Simulation summary

Hf₀.₅Zr₀.₅O₂:Ba (Pca2₁, 3.12% cation-site substitution, 1.56% of O sites vacant for charge balance), biaxially strained (0%) (111) film, single Zr₁₆Hf₁₅BaO₆₃ SQS, coherent polarization reversal through the tetragonal structure; HSE06 on r2SCAN+rVV10 geometries (remark: not checked against measurements); energy barrier to polarisation reversal, ΔEb 61.3 meV per formula unit